At the HSE06 level, orthorhombic BiAg3 [Pmmn] shows a lowest zone-centre optic mode frequency (negative when imaginary) of 47.29 cm-1.
At the BLYP level, cubic Ag4PdSc [F-43m] shows an E_f of -0.1 eV per atom.